Simulation summary

| formula | system | method | remark | ¹⁷O quadrupole coupling constant (C_Q) [MHz] |
|---|---|---|---|---|
| amorphous InGaZnO$_4$ | O atom (bonded to 1 In, 1 Ga and 2 Zn at 1.84 to 2.51 Å), defect-free, quenched sample 8 | r2SCAN with semicore states | such values missed their lab check; a learned potential made the glass | 2.62 |